compound  case  functional  remark  equilibrium charge state with E_F = E_VBM of In0.5Ga0.5As [e]  stable charge q at the In0.5Ga0.5As conduction-band edge Fermi level position [e]
regular As–As bond with an extra S near the interface of As-terminated In0.5Ga0.5As(001) capped by Al2O3  depth 1.2 Å in the In0.5Ga0.5As, upper As-terminated (001) face against Al2O3, interface 1  TASK  one site in one model; shallow levels aren't counted; the passivant doesn't stay bonded at the defect; includes a wider rearrangement of the stack  1  -2
an As vacancy with added H near the interface of pseudomorphic In0.5Ga0.5As on InP(001)  0.8 Å into the In0.5Ga0.5As from interface 1  HISS  one site in one model; shallow levels aren't counted; its depth differs with its charge  2  0.00